Calculated properties

Ti5Si3 thermal ALD with alternating Ti(CH3)Cl3 and SiH4 pulses, Ti(CH3)Cl3 first, on Ti5Si3(0001) with mixed Si–Ti termination, doses: 10 Pa for 2 s then 100 Pa for 10 s, with 5 s purges | a mean-field microkinetic model on rev-vdW-DF2 (worse than guessing on published processes) (remark: this model missed its lab check; growth from the precursor alone may be false; the model has no sink for the precursor's carbon, so any that stays limits growth; saturation is unsure, as dense layers rebuild the surface; no growth of Ti5Si3, with solid C favoured; that may be false, as this functional puts deposition too far uphill) | net Si growth per cycle (200 °C): 0.00 atoms/nm² | net Ti growth per cycle (200 °C): 0.00 atoms/nm²